Simulation summary

[PBEsol] Al3Ba4BiKZn2 (P-6m2, #187): magnetic moment = 0.00 μB per atom
[r2SCAN] ReAlSi (Pnma): formation energy = -0.48 eV per atom
[r2SCAN] Cu4KSeTe4 (Immm, #71): formation energy = -0.30 eV per atom
[r2SCAN] Cd2O4Ti (Pbam, #55): electron effective mass = 0.35 electron masses
[r2SCAN] F2NaO2V (P21, #4) (remark: without LO-TO splitting): highest zone-center phonon = 1074 cm⁻¹
[r2SCAN+rVV10 with independent particles and HSE06's gap] ordered In0.5Ga0.5Se (R3m, #160): electronic permittivity by independent particles = 7.47, spread of the onset of absorption between polarisations = 0.99 eV, limiting solar efficiency of a film 500 nm thick = 26.0 %, absorption coefficient at 589 nm = 2.01 per μm
[a calculation of effective masses (r2SCAN on HSE06's structure, without spin-orbit coupling)] TlNbO4 (P2/c): hole mass in the lightest direction = 1.47 mₑ, hole mass in the heaviest direction = 3.23 mₑ, holes' distance to the next band at their edge = 0.11 eV, electrons' least distance to the next band, among the states near their edge = 0.20 eV, holes' least distance to the next band, among the states near their edge = 0.00 eV
[r2SCAN+rVV10] AgBiNa2 (Cmcm, #63): density = 5.62 g/cm³, energy above competing phases = 10 meV/atom, cohesive energy = 2.33 eV/atom